Simulation summary

Formula  System  Functional  Transition-state interatomic distance of the Ta–C bond made in the reaction [angstrom]  Transition-state interatomic distance of the B–Cl bond made in the reaction [angstrom]  d(C–B) at the TS (bond cleaved) [angstrom]  d(Ta–Cl) at the TS (bond cleaved) [angstrom]  Lower bound on ν_imag at the transition state [1/cm]
OH-terminated α-cristobalite SiO₂(101), 4.9 single SiOH/nm²  reaction O-TaCl4* + BEt3 → O-TaEtCl3* + BEt2Cl (ligand swap with a co-reactant; following O-H* + TaCl5 → O-TaCl4* + HCl; the grafted Ta is bonded to one O and one OH of the surface), 1.63 nm² cell  r2SCAN+rVV10  2.28  1.91  2.24  2.58  142